Calculated properties

Calculations on a slab model of the monoclinic ZrO2 (001) surface (P21/c, free-standing, 6 cation layers) (2×1 cell, bare, 1 La_Zr + 1 H_i per 54 Å² cell, dopants in the second cation layer) with r2SCAN+rVV10 (remark: not checked against measurements; the k-mesh can miss a band edge) yield an ionisation energy at the face closer to the dopants of 7.80 eV, an ionization potential on the side away from the dopants of 8.11 eV, an E_vac − E_CBM at the surface near the dopants of 3.55 eV, an EEA at the face opposite the dopant side of 3.86 eV and a computed electronic band gap (counting any surface states) of 4.26 eV.
With LC-ωPBE-D3(BJ)/SMD//B3LYP-D4, we obtain for aqueous-phase oxidation of the Ge-Ge bond of Ge(GeH3)2(OH)-GeH3 (Ge cluster model) by PAA + HF (multi-step oxidation pathway, 3 extra explicit waters, 1 mol L⁻¹ pre-associated etchant) (remark: this method missed its lab check; ωB97M-V's barriers for Ge and SiGe are far above those from measured etch rates) a free energy of activation ΔG_act (25 °C, max. rise from reactants or any prior minimum) of 123.0 kJ mol⁻¹ and a lg(k/s⁻¹) per bond from Eyring theory at 25 °C and c(preassociated etchant) = 1 mol/L of -8.8.
With binary-encounter-Bethe (BEB) theory on G0W0 levels//ωB97X-D3(BJ), we obtain for gaseous InH3(CO) (name: carbonyltrihydridoindium) (remark: not checked against measurements) an electron-impact ionisation rate coefficient for Maxwellian electrons at kT = 2 eV of 2.4e-16 m³/s, an electron-impact ionisation rate coefficient for Maxwellian electrons at kT = 3 eV of 1.9e-15 m³/s, an electron-impact ionisation rate coefficient for Maxwellian electrons at kT = 5 eV of 1.2e-14 m³/s and an electron-impact ionisation rate coefficient for Maxwellian electrons at kT = 10 eV of 5.9e-14 m³/s.
Calculations on an ordered monolayer of the phosphonic acid C4H11O3P (R-PO(OH)2 → RPO3* + H2, R = butyl) on clean RuAl(110) surface (3.99 molecules per square nanometre, with 1 in the computational cell) with optB88-vdW on rev-vdW-DF2 geometries (remark: not checked against measurements; r2SCAN+rVV10's magnetism here may be an artefact) yield an energy of reaction per attached molecule starting from the unfunctionalised substrate and the gas (negative if downhill) of -2.37 eV.
With PBEsol (partly with r2SCAN force constants) + T-matrix and Boltzmann transport, we obtain for Ru at an interstitial site (Ru_i) in w-aluminium nitride (+2 charge state, 1 × 10²⁰ defects per cm³, excluding scattering by free carriers, isotropic average) (remark: the same calculation in r2SCAN missed its lab check on dopants that give free carriers; the defect's scattering is probably a little low) a κL at 200 K of 142 W/(m K), a κL at 400 K of 87.3 W/(m K) and a κL at 600 K of 65.6 W/(m K).
Calculations on Hf-site Nb adjacent to Hf-site Ba (Nb_Hf–Ba_Hf) in baddeleyite-type hafnium(IV) oxide (charge 0, spin 1/2, about C1 symmetry, nucleus: Nb with 7 O at 1.82 to 2.28 Å, part of the defect, 4.68 Å from the atom with the most spin) with PBEsol on HSE06 geometries (remark: not checked against measurements; this charge is never the stable one) yield an eQV_zz/h of the ⁹³Nb nucleus of 94.4 MHz.
Calculations on one impact of a neutral 35 eV Ar atom on bare a-InGaZnO4 (polar angle 0°, aim offset 0.1 Å from the middle of the largest open gap between the top atoms, incoming line 1.13 Å from O (1.8 Å below top) and 1.83 Å from Zn (2.4 Å below top), 0 K substrate) with RPBE on r2SCAN geometries (remark: not checked against measurements; one trajectory, not a mean; a learned potential made the glass) yield a total-energy difference, final state (relaxed slab, departed species at rest) minus initial state (undisturbed slab, free projectile) of 2.57 eV.
Calculations on an adsorbed Co monomer on S-modified Cu(100) (¼ ML S) with DFT-PBEsol (remark: not checked against measurements; the added element's arrangement is assumed) yield an Ed (hopping, easiest direction) of 1.321 eV.
Calculations on the reaction Se-Se + HBr → Se-Br + H-Se of one molecule with one Se-Se bond in GeSe2 in the amorphous state (representative 2.35 Å Se–Se bond, attacked Se with 1 Se + 1 Ge neighbours, leaving Se with 1 Se + 1 Ge at 91° to the bond) with PBE0-D3(BJ) on r2SCAN+rVV10 geometries (remark: a learned potential made the glass) yield a computed supercell bandgap at the Γ point prior to insertion of the molecule of 2.03 eV, a computed zone-centre energy gap of the cell before the neighbouring molecule reacts of 2.03 eV, a computed gamma-point energy gap of the simulation cell at the TS geometry of 1.95 eV and a computed Γ-point band gap of the product supercell of 2.07 eV.
Calculations on the removal of one surface atom as ZrO2(g) on initially pristine ZrN (100), with 4.8 N per nm² replaced by O (cell area 0.84 nm²) with rev-vdW-DF2//r2SCAN+rVV10 (remark: not checked against measurements; an upper bound; r2SCAN+rVV10's magnetism here may be an artefact) yield a ΔE_removal at the most favorable site found, with any ligands drawn from the surface of 10.02 eV.
Calculations on a substrate-free Hf0.5Zr0.5O2 film with a thickness of 6 cation layers, cut parallel to the (111) plane of the polar Pca21 crystal (polar axis c, Hf and Zr in alternate planes, with 1 × (OH⁻ added on the positive face and H⁺ added on the negative face), doped with 1 Si for Hf per 45 Å² cell, dopants in the outermost cation layer at the polarization's negative face) with PBEsol on r2SCAN+rVV10 geometries (remark: the same calculation in r2SCAN+rVV10 missed its lab check; includes a lasting rearrangement of the host) yield an energy of segregation from the middle of the slab (negative if exothermic) of -1.369 eV per Si.
With r2SCAN+rVV10, we obtain for the band of the bend of OH bonded to two Zr (the higher in wavenumber of 2 such; one mode per cell) at the reacting site before the step O-H* + O-HfCl3* → (O)2HfCl2* + HCl (earlier: HfCl4 binds at O-H and loses Cl as HCl) on hydroxylated monoclinic ZrO2(-111), with 4.5 bridging OH per nm² (1.3 nm² cell) (remark: such values missed their lab check in r2SCAN+rVV10) an ω_harm of 797 cm⁻¹ and a harmonic wavenumber ν̃ of the deuterated analogue (D instead of H) of 598 cm⁻¹.
Calculations on the intermediate in the aqueous cleavage of the Ge-Ge bond of GeH(OH)2-GeH3 (a cluster model of germanium) by water (helped by H3PO4) (3 further explicit waters, etchant at 1 mol/L, direct path with no adduct; at this point: with the bond broken and a new group on the center) with B3LYP-D4/C-PCM yield an interatomic distance r(Ge-Ge) for the bond to the departing group of 4.163 Å.
With DFT-r2SCAN, we obtain for an O atom (bonded to 1 In and 2 Ga; 3.21 Å from the defect) at interstitial H (charge -1; as a hydroxyl; nearest metals Ga at 2.4 Å, In at 2.5 Å, In at 2.6 Å, Ga at 2.6 Å and Ga at 2.8 Å) in In-Ga-O in the amorphous phase (In:Ga at. ratio 1:1) (remark: not checked against measurements; a learned potential made the glass; it may ionize in a larger cell; metals trap two of the electrons, and in HSE06 such forms are almost never as stable as charge +1; includes a lasting rearrangement of the glass; without the cell's charged background, about 0.2 eV higher per unit of positive charge; with the core hole its sign may differ) an O 1s XPS binding energy shift (initial-state approximation) referenced to the mean of all O sites in the defect-free film of -0.02 eV and an initial-state O 1s core-level shift (CLS) from the same atom's binding energy in the pristine structure of -0.03 eV.
Calculations on a shorted capacitor of tetragonal (P4mm) KNbO3 (001) between Fe(001) electrodes (17 cation planes thick, ending in KO, bcc Fe strained to fit the film, abrupt single-domain model) with PBEsol on r2SCAN+rVV10 geometries (remark: the same calculation in r2SCAN+rVV10 missed its lab check; sensitive to the k-mesh; carriers spilled into the film in r2SCAN+rVV10, so barriers and fields reflect a pinned band edge, not the interface; includes any change in the interface's bonding) yield a change in the interfacial barrier EC − EF on ferroelectric switching (P away from minus toward the electrode) of 0.69 eV.
With r2SCAN on r2SCAN+rVV10 geometries, we obtain for O-substituted 2H-MoSe2 (P63/mmc, 6.25% of the Se sublattice, 2.0×10²¹ dopants/cm³) (bulk layered host at its undoped r2SCAN+rVV10 lattice constants, regularly spaced neutral dopants, without spin-orbit effects) (remark: not checked against measurements) a number of mobile carriers per dopant in the bands of the host of 0.00.
Calculations on an O atom (bonded to 4 Zn; 3.41 Å from the defect) at interstitial H (charge +1; as a hydroxyl; nearest metals Zn at 2.4 Å, Zn at 2.4 Å, Zn at 2.6 Å, Zn at 2.6 Å and In at 2.7 Å) in In-Zn-O in the amorphous phase (In:Zn at. ratio 1:5) with DFT-r2SCAN (remark: such values missed their lab check; a learned potential made the glass; the sign means little, as η is near 1) yield an oxygen-17 quadrupolar coupling C_Q of -1.61 MHz and an EFG tensor asymmetry of 0.95.
Calculations on Sn on Ga's site next to a vacancy of Ga in wurtzite GaN (space group P63mc) (charge 0, spin 1, about Cs symmetry, nucleus: Ga with 4 N at 1.88 to 1.97 Å, 3.86 Å from the atom with the most spin) with DFT-HSE06 (remark: the isotropic part lacks core polarization) yield a gallium-69 hyperfine parameter along the principal axis of weakest coupling of -4.93 MHz, a gallium-69 hyperfine parameter along the principal axis of second-strongest coupling of -5.40 MHz and a ⁶⁹Ga A-tensor eigenvalue of largest magnitude of -5.57 MHz.
With r2SCAN+rVV10, we obtain for wurtzite-type AlN with yttrium substituted on 8.33% of the cation sites ((0001) film, εxx = εyy = +3%, single SQS cell (Al44Y4N48), lowest unconstrained switching pathway found, 48 f.u. switched) a saddle-point volume per cation site of 22.75 Å³, a transition-state c/a ratio of 1.515 and a computed electronic band gap (at the transition state) of 3.52 eV.
With RPBE on r2SCAN geometries, we obtain for Hf-site Rh (Rh_Hf) in hafnium(IV) carbide (HfC) (space group Fm-3m) (remark: not checked against measurements) a solution energy of Rh relative to bulk Rh and bulk Hf of 4.30 eV.
Calculations on a Cl atom (bonded to Si, and to Si of the surface; Cl-Si 2.22 Å, Cl-surface Si 2.25 Å; one of 2 alike) of intact adsorbed SiHCl3 on bare β-Si3N4(0001) (coverage 0.67 per nm²) with r2SCAN on r2SCAN+rVV10 geometries (remark: the surface is metastable, as it has a lower form; at best metastable, as a reacted form is lower) yield a Bader effective charge of chlorine in the ground state of -0.76 e, a q_Bader(Cl) with the core hole (hole charge included) of -0.06 e, a ΔN_Bader of the adsorbate (core-hole state minus ground state, overestimates charge transfer) of 0.25 and a range of initial-state Cl 2p3/2 core-level shifts among like atoms (max − min) of 0.26 eV.
Calculations on a single O vacancy near where Al2O3 meets the Ga-terminated (001) face of GaAs (0.1 Å into the amorphous Al2O3 from interface 2, the lower cation-terminated (001) face of GaAs against Al2O3, at a site bonded to 1 Al + 2 Ga) with DFT-r2SCAN (remark: one site in one model; one charge is only metastable; the glass itself may hold the carrier; the same calculation in HSE06 missed its lab check) yield a 0/-1 CTL relative to the GaAs VBM of 1.19 eV and a -1/-2 CTL relative to the GaAs VBM of 1.39 eV.
With ωB97X-D3(BJ), we obtain for gaseous AlMe2(PH3)⁻ (singlet, in loosely held pieces, anion of: dimethyl(phosphine)aluminium) a vibrational zero-point energy of 2.534 eV.
With RPBE//rev-vdW-DF2, we obtain for the reaction Mo2N(s) + NH3(g) → 2 MoN(s) + 3/2 H2(g) (remark: not checked against measurements) an electronic contribution to the reaction energy of 0.36 eV, a reaction free energy at 200 °C with each gas at 1 bar of 0.00 eV, a reaction free energy at 300 °C with each gas at 1 bar of -0.01 eV and a reaction free energy at 400 °C with each gas at 1 bar of -0.03 eV.
Calculations on MoF6 adsorbed on Mo(321) precovered with 5.4 Al per nm² (1.11 nm² cell) with r2SCAN+rVV10//rev-vdW-DF2 (remark: the same calculation in rev-vdW-DF2 missed its lab check on clean surfaces) yield an adsorption energy ΔE_ads (exothermic negative) of -3.99 eV.
Calculations on a substitutional N dopant adjacent to a substitutional Al dopant (N_C–Al_C) in carbon (C) (space group Fd-3m) (most stable geometry for each charge state) with DFT-r2SCAN yield a relaxation volume ΔV_rel of the 0 charge state of 9.5 Å³, a strain derivative of the formation energy in charge state 0 under tensile biaxial strain in the (001) plane of -478 meV/%, a strain derivative of the defect formation energy for uniaxial stress along [110] (tensile strain positive), charge state 0, minimum over defect orientations of -246 meV/% and a rate of change of the formation energy with uniaxial-stress tensile strain along [110], q = 0, highest value over orientations of -225 meV/%.
Calculations on an O vacancy near the interface of orthorhombic HfO2(100) on amorphous SiO2 (1.8 Å into the orthorhombic HfO2 from interface 1, total charge +1, reaction: H in the O vacancy → the vacancy + H on a nearby anion) with DFT-r2SCAN (remark: one path at one site in one model; only H's modes are counted, with one too many at the saddle; not checked against measurements) yield a ZPE correction to the forward barrier (H) of 0.021 eV, a ΔZPE of the forward barrier for D of 0.015 eV, a zero-point energy correction to the reverse barrier for hydrogen of -0.109 eV, a ΔZPE of the reverse barrier with deuterium of -0.077 eV, a ZPE(final state) − ZPE(initial state), H isotope of 0.131 eV and a reaction-energy shift from zero-point motion for ²H of 0.092 eV.
With ωB97X-D3(BJ), we obtain for gaseous CoCp(CO)(thf) (name: carbonyl(cyclopentadienyl)(tetrahydrofuran)cobalt) (remark: a ground state's spin is unsure) a Hirshfeld spin population of the CO ligand of -0.08 and a Hirshfeld spin population on the tetrahydrofuran ligand of 0.05.
Calculations on an individual Pd atom on the (111) surface of Pt with r2SCAN+rVV10 (remark: this method missed its lab check on metal adatoms; the program warned about an electronic state) yield an adsorption energy relative to the free atom (negative = bound) of -3.777 eV.
With B3LYP-D4/C-PCM with no outer waters, we obtain for [Y(C6H4O2)(OH)(H2O)5](aq) (dodecahedral, singlet, ligand bound by 2 phenolic O; ligand, in any protonation state: catecholate) a highest normal-mode frequency (harmonic) of 3839 cm⁻¹.
With HISS, we obtain for V_O + H near the interface of a-La2O3 on a-SiO2 (d_int = 1.6 Å (in a-SiO2, from interface #1)) (remark: one site in one model; a nearby site is lower; a lower state of another sort isn't counted; the passivant doesn't stay bonded at the defect; its depth differs with its charge; not checked against measurements) a detachment energy of hydrogen as a free atom, with the charge state staying at +1 of 5.07 eV.
With transition-state theory on rev-vdW-DF2//r2SCAN+rVV10, we obtain for the reaction SiH2Cl2(g) → SiH2Cl* + Cl* (dissociative adsorption) at two neighbouring rebonded atoms at a step's foot (bare Si and bare Si) on otherwise H-covered Si(001)-2×1 with rebonded SB steps (4.73 nm² cell) (remark: r2SCAN+rVV10 missed its lab check on barriers; a lower path may exist) a base-10 logarithm of the per-site rate (s⁻¹, per free site) of barrier crossing from the gas at 1 Torr and 400 °C of 4.0, a base-10 logarithm of the per-site rate (s⁻¹, per free site) of barrier crossing from the gas at 1 Torr and 600 °C of 3.4, a base-10 logarithm of the per-site rate (s⁻¹, per free site) of barrier crossing from the gas at 1 Torr and 800 °C of 3.2 and a base-10 logarithm of the per-site rate (s⁻¹, per free site) of barrier crossing from the gas at 1 Torr and 1000 °C of 3.0.